With r²SCAN+U, we obtain for NaLaFeO4 (space group P4/nmm) a mean atomic volume of 13 Å³ per atom.

Calculations on rhombohedral ScMoO3(PO4) (space group R3) with r²SCAN+U yield a net magnetization of 0.0 μB per atom.

Calculations on the (1 1 0) facet of L12 TiIr3 with r2SCAN yield a surface energy per unit area of 3.0 J m⁻².

With r2SCAN, we obtain for hexagonal Eu3SiO5 (space group P63mc) a largest atomic magnetic moment of 6.70 μ_B, a magnetization of 1.76 T and an energy of the lowest non-ferromagnetic order relative to the ferromagnetic state of 7 meV per magnetic atom. When Eu3SiO5 (P4/ncc) is measured, the saturation moment per atom is 2.23 μB (0 K).

Calculations on hexagonal NdBr2F (space group P63/mmc) with r²SCAN+rVV10 yield a ΔHf of -3.0 eV atom⁻¹.

Calculations on Ca2Ni4GaSi3 (space group P4mm) with r2SCAN yield a density of 5.02 g/cm3, a formation energy ΔEcp relative to the most competing phases of 11 meV atom⁻¹, an E_coh per atom of 4.56 eV atom⁻¹ and a DOS at the Fermi level of 0.57 per eV per atom.

With PBE, we obtain for orthorhombic NaLi2VO4 (space group Pmn21) a computed smallest direct band-gap energy Eg,dir of 4.01 eV.

With r2SCAN, we obtain for Li2TaNbO4 (space group P-6m2) a density of 7.52 g/cm3, a formation energy ΔEcp relative to the most competing phases of 56 meV atom⁻¹ and an E_coh per atom of 6.15 eV atom⁻¹.